DFT results

| Compound | Symmetry | Method | Energy of mixing from WO2F2 and MoO2F2 in the Cmcm structure [meV/atom] |
|---|---|---|---|
| MoWO4F4 | C2/m | rev-vdW-DF2 | 6.053 |